Computed values

Q: What does harmonic transition-state theory on optB88-vdW//rev-vdW-DF2 give for the reaction RuO(cymene)* → Ru(cymene)* + O* on Ru(10-15) (cymene: p-cymene) (remark: the same calculation in rev-vdW-DF2 missed its lab check on barriers; a bond is so stretched that an adsorbate may be little more than its pieces; the barrier may be far too high, as the path may not begin at the reactant's lowest pose)?
A: The log10 of the forward rate constant in s⁻¹ at 200 °C is 8.3, the log10 of the forward rate constant in s⁻¹ at 300 °C is 9.1 and the log10 of the forward rate constant in s⁻¹ at 400 °C is 9.7.

Task: estimate the harmonic transition-state theory on r2SCAN+rVV10//rev-vdW-DF2 result for the elementary step cyclo[CCCH₂CH₂CCCH₂CH]* → cyclo[CCCH₂CHCCCHCH₂]* + H* on the Ir(211) surface (remark: the same calculation in rev-vdW-DF2 missed its lab check on barriers).
Answer: log10 of the forward rate constant in s⁻¹ at 200 °C 6.0, log10 of the forward rate constant in s⁻¹ at 300 °C 7.2, log10 of the forward rate constant in s⁻¹ at 400 °C 8.1 and log10 of the site-normalized backward rate constant in s⁻¹ at unit coverages, 300 °C 3.7